When rhombohedral PtPd3Bi8 (space group R-3, no. 148) is calculated with MS-PBEl (remark: doubtful: it includes the strain energy of another functional's geometry), the formation energy from the elements is -0.24 eV/atom. We ran PBEsol on a (110) thin film of EuIn4 (approx. thickness 9 Å, Mg instead of the outermost In) and found that its E_vac − E_F is 3.28 eV.